Simulation summary

## Sc2TeO6 [P321]
r2SCAN meta-GGA results
remark: signs depend on the cell's orientation
piezoelectric charge constant (d<sub>11</sub>): 1.1 pC/N
piezoelectric charge constant (d<sub>14</sub>): 0.3 pC/N

## orthorhombic KCa<sub>4</sub>(BO<sub>3</sub>)<sub>3</sub> [Ama2]
r2SCAN meta-GGA results
remark: signs depend on the cell's orientation
piezoelectric charge constant (d<sub>15</sub>): -6.4 pC/N
piezoelectric charge constant (d<sub>24</sub>): -2.0 pC/N
piezoelectric charge constant (d<sub>31</sub>): -0.7 pC/N
piezoelectric charge constant (d<sub>32</sub>): 0.0 pC/N
piezoelectric charge constant (d<sub>33</sub>): 0.1 pC/N

## rhombohedral CsCd(NO<sub>2</sub>)<sub>3</sub> [R3]
r2SCAN meta-GGA results
remark: signs depend on the cell's orientation
piezoelectric charge constant (d<sub>11</sub>): 3.4 pC/N
piezoelectric charge constant (d<sub>14</sub>): -0.8 pC/N
piezoelectric charge constant (d<sub>15</sub>): -0.5 pC/N
piezoelectric charge constant (d<sub>22</sub>): 0.4 pC/N
piezoelectric charge constant (d<sub>31</sub>): -1.0 pC/N
piezoelectric charge constant (d<sub>33</sub>): 1.1 pC/N

## orthorhombic Ag<sub>2</sub>HgSiSe<sub>2</sub>S<sub>2</sub> [Fmm2]
r2SCAN meta-GGA results
remark: signs depend on the cell's orientation
piezoelectric charge constant (d<sub>15</sub>): -24.1 pC/N
piezoelectric charge constant (d<sub>24</sub>): 17.5 pC/N
piezoelectric charge constant (d<sub>31</sub>): 1.7 pC/N
piezoelectric charge constant (d<sub>32</sub>): 3.7 pC/N
piezoelectric charge constant (d<sub>33</sub>): -3.2 pC/N

## CsNdNb2O7 [Pmc21]
r2SCAN meta-GGA results
remark: signs depend on the cell's orientation
piezoelectric charge constant (d<sub>15</sub>): 0.7 pC/N
piezoelectric charge constant (d<sub>24</sub>): 21.3 pC/N
piezoelectric charge constant (d<sub>31</sub>): -2.5 pC/N
piezoelectric charge constant (d<sub>32</sub>): -2.4 pC/N
piezoelectric charge constant (d<sub>33</sub>): 9.0 pC/N

## tetragonal Ag<sub>2</sub>BeSnS<sub>4</sub> [I-42m]
r2SCAN meta-GGA results
remark: signs depend on the cell's orientation
piezoelectric charge constant (d<sub>14</sub>): 7.6 pC/N
piezoelectric charge constant (d<sub>36</sub>): 3.7 pC/N

## trigonal In<sub>2</sub>TeO<sub>6</sub> [P321]
r2SCAN meta-GGA results
remark: signs depend on the cell's orientation
piezoelectric charge constant (d<sub>11</sub>): 1.1 pC/N
piezoelectric charge constant (d<sub>14</sub>): -1.6 pC/N

## CrNb3(PO4)6 [R3]
r2SCAN+U and HSE06 results
remark: signs depend on the cell's orientation
piezoelectric charge constant (d<sub>11</sub>): 0.1 pC/N
piezoelectric charge constant (d<sub>14</sub>): 1.3 pC/N
piezoelectric charge constant (d<sub>15</sub>): 1.9 pC/N
piezoelectric charge constant (d<sub>22</sub>): 0.6 pC/N
piezoelectric charge constant (d<sub>31</sub>): 0.9 pC/N
piezoelectric charge constant (d<sub>33</sub>): -1.6 pC/N

## tetragonal GaHfSbO<sub>6</sub> [P4<sub>2</sub>nm]
r2SCAN meta-GGA results
remark: signs depend on the cell's orientation
piezoelectric charge constant (d<sub>15</sub>): -2.9 pC/N
piezoelectric charge constant (d<sub>31</sub>): -0.8 pC/N
piezoelectric charge constant (d<sub>33</sub>): 0.8 pC/N

## half-Heusler HfRhSb
r2SCAN meta-GGA results
remark: signs depend on the cell's orientation
piezoelectric charge constant (d<sub>14</sub>): -3.1 pC/N

## tetragonal Zn<sub>2</sub>GeSe<sub>4</sub> [I-42m]
r2SCAN meta-GGA results
remark: signs depend on the cell's orientation
piezoelectric charge constant (d<sub>14</sub>): -0.9 pC/N
piezoelectric charge constant (d<sub>36</sub>): -3.7 pC/N

## CaHAsO4·2H2O [Cc]
r2SCAN+rVV10 and r2SCAN results
remark: signs depend on the cell's orientation
piezoelectric charge constant (d<sub>11</sub>): 1.1 pC/N
piezoelectric charge constant (d<sub>12</sub>): -0.9 pC/N
piezoelectric charge constant (d<sub>13</sub>): 0.9 pC/N
piezoelectric charge constant (d<sub>15</sub>): 2.5 pC/N
piezoelectric charge constant (d<sub>24</sub>): -0.8 pC/N
piezoelectric charge constant (d<sub>26</sub>): -0.3 pC/N